Formula  Space group  Theory  Result  measured
Sr5Nb4O15 (strontium niobium oxide)  P-3c1, no. 165  r2SCANh  high-frequency dielectric constant 4.28; frequency of the lowest-lying optic mode at the zone centre 41 1/cm; max. Gamma-point phonon frequency (incl. LO/TO splitting) 868 1/cm  -
Mg2CoV2O8 (magnesium cobalt vanadium oxide)  Cmce, no. 64  HSE06, on the structure from r2SCAN+U  high-frequency dielectric constant 3.87  -
Ca2FeNbO6 (calcium iron niobium oxide)  P21/c, no. 14  HSE06, on the structure from r2SCAN  high-frequency dielectric constant 4.75  -
hexagonal lanthanum oxide  -  r2SCANh  high-frequency dielectric constant 4.24; frequency of the lowest-lying optic mode at the zone centre 103 1/cm; max. Gamma-point phonon frequency (incl. LO/TO splitting) 569 1/cm  electronic permittivity = 4 (from refractive index squared)
FeAs2S4  Pnma, no. 62  PBEsol+U, on the structure from r2SCAN  high-frequency dielectric constant 11.15  -
Mg4CdS5  I-4m2  r2SCAN meta-GGA  high-frequency dielectric constant 4.05; frequency of the lowest-lying optic mode at the zone centre 56 1/cm; max. Gamma-point phonon frequency (incl. LO/TO splitting) 422 1/cm  -
Ca2InTaO6 (calcium indium tantalum oxide)  P21/c, no. 14  r2SCAN meta-GGA  high-frequency dielectric constant 4.16; frequency of the lowest-lying optic mode at the zone centre 86 1/cm; max. Gamma-point phonon frequency (incl. LO/TO splitting) 794 1/cm; frequency of the softest polar mode 95 1/cm; static birefringence 0.99  -
MgFeGaO4 (magnesium iron gallium oxide)  P4122, no. 91  HSE06, on the structure from r2SCAN  high-frequency dielectric constant 3.98  -
marcasite lithium superoxide  -  HSE06, on the structure from r2SCAN  high-frequency dielectric constant 2.74  -
CuMg2InS4  I-42m  HSEsol  high-frequency dielectric constant 5.01; frequency of the lowest-lying optic mode at the zone centre 83 1/cm; max. Gamma-point phonon frequency (incl. LO/TO splitting) 412 1/cm  -
Mg3MoO6 (magnesium molybdenum oxide)  R-3, no. 148  r2SCAN meta-GGA  high-frequency dielectric constant 4.31  -
LuP3O9 (lutetium metaphosphate)  Cc, no. 9  r2SCAN meta-GGA  high-frequency dielectric constant 2.47; frequency of the lowest-lying optic mode at the zone centre 61 1/cm; max. Gamma-point phonon frequency (incl. LO/TO splitting) 1332 1/cm; mean infrared-active phonon frequency 220 1/cm  -
NaMnVO4 (sodium manganese vanadium oxide)  Pnma, no. 62  HSE06, on the structure from r2SCAN+U  high-frequency dielectric constant 3.79  -
ScLiSi2O6  C2/c, no. 15  HSE06 hybrid DFT  high-frequency dielectric constant 2.85; frequency of the lowest-lying optic mode at the zone centre 94 1/cm; max. Gamma-point phonon frequency (incl. LO/TO splitting) 1175 1/cm  -
orthorhombic zinc germanium nitride  Pna21, no. 33  r2SCAN meta-GGA  high-frequency dielectric constant 5.52; frequency of the lowest-lying optic mode at the zone centre 131 1/cm; max. Gamma-point phonon frequency (incl. LO/TO splitting) 822 1/cm; mean infrared-active phonon frequency 450 1/cm  -
AgV3O8  P21/m  r2SCAN meta-GGA  high-frequency dielectric constant 6.14; frequency of the lowest-lying optic mode at the zone centre -24 1/cm; max. Gamma-point phonon frequency (incl. LO/TO splitting) 1018 1/cm  -
Sr2RhO3  Immm  PBEsol+U  high-frequency dielectric constant 9.47; lowest optic-mode frequency ω_opt,min 116 1/cm; max. Gamma-point phonon frequency (incl. LO/TO splitting) 759 1/cm; frequency of the softest polar mode 134 1/cm; total hyperbolic bandwidth 341 1/cm  -
Na2AlSnP3O12  Cc, no. 9  PBE0  high-frequency dielectric constant 2.49; frequency of the lowest-lying optic mode at the zone centre 82 1/cm; max. Gamma-point phonon frequency (incl. LO/TO splitting) 1273 1/cm  -
NaInTe2 (sodium indium telluride)  I4/mcm, no. 140  HSE06 hybrid DFT  high-frequency dielectric constant 7.66; frequency of the lowest-lying optic mode at the zone centre 31 1/cm; max. Gamma-point phonon frequency (incl. LO/TO splitting) 193 1/cm  -
GaSrAsO  P63mc, no. 186  HSE06 hybrid DFT  high-frequency dielectric constant 6.72; frequency of the lowest-lying optic mode at the zone centre 53 1/cm; max. Gamma-point phonon frequency (incl. LO/TO splitting) 650 1/cm  -
Zr11VO24 (zirconium vanadium oxide)  P1, no. 1  HSE06, on the structure from r2SCAN  high-frequency dielectric constant 4.61  -
antifluorite Rb2Te  Fm-3m  HSEsol  high-frequency dielectric constant 3.20; frequency of the lowest-lying optic mode at the zone centre 73 1/cm; max. Gamma-point phonon frequency (incl. LO/TO splitting) 112 1/cm  -
Li4NiFe3P4O16  Pm, no. 6  HSE06, on the structure from r2SCAN+U  high-frequency dielectric constant 2.93  -
Ni2SiO4  Fd-3m  HSE06, on the structure from r2SCAN+U  high-frequency dielectric constant 3.80  -